With r2SCAN, we obtain for an In atom (bonded to 5 O; 3.69 Å from the defect) at interstitial H (charge +1; as a hydroxyl; nearest metals Zn at 2.3 Å, In at 2.5 Å, Zn at 2.8 Å, In at 2.9 Å and Zn at 3.1 Å) in amorphous InGaZnO4 cooled from the melt at 270 K/ps (remark: not checked against measurements; a learned potential made the glass; without the cell's charged background, about 0.2 eV higher per unit of positive charge; with the core hole its sign may differ) an initial-state In 1s binding-energy shift (relative to its element's mean in the defect-free film) of 0.22 eV and an initial-state In 1s binding-energy shift (relative to the same atom without the defect) of 0.07 eV.
With DD-PBE0 on HSE06 geometries, we obtain for the O(i) defect in zincite (zinc oxide) (charge +1, spin 1/2, about C1 symmetry, nucleus: Zn with 4 O at 1.92 to 2.10 Å, 2.1 Å from the atom with the most spin) a quadrupole coupling eQVzz/h of ⁶⁷Zn of 42.6 MHz and a net spin on the atom (in its Voronoi cell) of 0.015 electrons.
Calculations on the isolated neutral B–O diatomic system (lowest-energy electronic state found) with scalar-relativistic r²SCAN yield a highest occupied orbital energy (0.05 Å apart) of -4.20 eV, a highest occupied orbital energy (0.07 Å apart) of -4.87 eV, a highest occupied orbital energy (0.1 Å apart) of -5.15 eV, a highest occupied orbital energy (0.125 Å apart) of -4.84 eV, a highest occupied orbital energy (0.15 Å apart) of -4.20 eV and a highest occupied orbital energy (0.2 Å apart) of -3.47 eV.
Calculations on the initial uptake of dichlorobis(cyclopentadienyl)hafnium after the inhibitor acetylacetone (enol) (100 Pa; a full layer wherever it stays) on clean ruthenium (0001) versus OH-terminated amorphous HfO2 (6.7 OH/nm²) (precursor supplied at 10 Pa) with transition-state theory on r²SCAN+rVV10 (no better than guessing on published processes) (remark: this method missed its lab check on sticking probabilities; first steps on ideal surfaces, not a film's selectivity; one patch of a glass that a learned potential made; this approach missed its lab check on selectivity; uptake on HfO2 is rough; uptake on Ru(0001) is rough) yield a log10 of the uptake rate on Ru(0001) over that on HfO2 (150 °C) of 16.5 and a log10 of the uptake rate on Ru(0001) over that on HfO2 (250 °C) of 12.9.
Calculations on the reaction N(CH3)2* + N2H4* → HN(CH3)2* + NH2NH* on Mo/N-terminated β-Mo2N(001) with RPBE//rev-vdW-DF2 (remark: a lower minimum lies just before the saddle; the top lies below the separated reactants or products) yield an activation barrier from the separately adsorbed reactants of -0.27 eV.
Calculations on SiBr4/MoSi2(110) (tetragonal phase, Mo/Si-terminated) with RPBE//rev-vdW-DF2 (remark: the same calculation in rev-vdW-DF2 missed its lab check on binding energies) yield a harmonic free energy of adsorption at 10 Pa (200 °C) of 0.29 eV, a harmonic free energy of adsorption at 10 Pa (300 °C) of 0.53 eV and a harmonic free energy of adsorption at 10 Pa (400 °C) of 0.77 eV.
With rev-vdW-DF2, we obtain for Si-terminated TiSi(210) (lattice constants b < c < a) with adsorbed C2H4 (remark: this method missed its lab check) an adsorption energy (negative if bound) of -0.77 eV and a formation energy (against CH4(g) and H2(g)) of 1.58 eV.
With ωB97X-D3(BJ), we obtain for the gas-phase reaction MoO2Br2 + B(OH)(OSiH3)2 → MoO2(OB(OSiH3)2)Br + HBr (second reactant: a molecular model of boron's hydroxyl; surface modeled: silica) a reaction entropy at 298 K and 1 bar of -24.2 J/(mol K) and a zero-point contribution to the reaction enthalpy of -13.2 kJ/mol.
Calculations on an O atom (bonded to C, and to Si of the surface; accepting an H bond from O) of intact adsorbed acetylacetone (enol) on clean β-Si3N4(0001) surface (surface coverage 0.67 nm⁻²) with r²SCAN ΔSCF on r²SCAN+rVV10 geometries (remark: not checked against measurements; the surface is metastable, as it has a lower form; at best metastable, as a reacted form is lower) yield a core-level O 1s binding-energy shift (relative to O bonded to C in gaseous Hacac) of 0.83 eV, an initial-state part of the O 1s shift (relative to O bonded to C in gaseous Hacac) of 2.11 eV and a final-state (screening) part of the O 1s shift (relative to O bonded to C in gaseous Hacac) of -1.28 eV.
Calculations on the Pt(Si) defect in diamond cubic silicon (charge +1, spin 1/2, about C3v symmetry, nucleus: Si with 4 Si at 2.35 to 2.36 Å, 3.8 Å from the atom with the most spin, mean of 3 alike) with PBEsol on HSE06 geometries (remark: the isotropic part lacks core polarization) yield an isotropic ²⁹Si hyperfine coupling a of -16.2 MHz and an axial ²⁹Si hyperfine coupling b (A∥ = a + 2b) of -3.85 MHz.
Calculations on the reaction OctPO3H2 → C8H18O3P* + H* (by O-H scission, opening one of the surface's Si-O bonds; OctPO3H2 = octylphosphonic acid) on amorphous SiO2 with 4.1×10¹⁴ OH/cm² (2.90 nm² supercell, gas pressure 10 Pa) with transition-state theory on ωB97M-V//r²SCAN+rVV10 (remark: r2SCAN+rVV10 missed its lab check on sticking probabilities; a lower path may exist; one patch of a glass that a learned potential made; the slab has a lower form) yield a Arrhenius activation energy of the reaction from the adsorbed state (250 °C) of 0.59 eV, a log10 of the rate constant of the reaction from the adsorbed state in s⁻¹ (250 °C) of 6.3, a log10 of the reverse rate constant in s⁻¹ (250 °C) of 4.8 and a log10 of the forward rate per site in s⁻¹, ignoring the reverse reaction (250 °C) of 4.2.
With r2SCAN, we obtain for a Ga atom (bonded to 4 O; to 6 O without the defect; 2.20 Å from the defect) at an O vacancy holding one H (charge +1; as H on metal; the missing O was bonded to 2 In, 1 Ga and 1 Zn; nearest metals In at 2.1 Å, In at 2.2 Å, Ga at 2.2 Å, Zn at 2.6 Å and Zn at 3.6 Å) in non-crystalline In–Ga–Zn oxide with [In]:[Ga]:[Zn] = 1:3:2 (remark: not checked against measurements; a learned potential made the glass; without the cell's charged background, about 0.2 eV higher per unit of positive charge; with the core hole its sign may differ) an initial-state Ga 1s binding-energy shift (relative to its element's mean in the defect-free film) of 0.02 eV and an initial-state Ga 1s binding-energy shift (relative to the same atom without the defect) of 0.47 eV.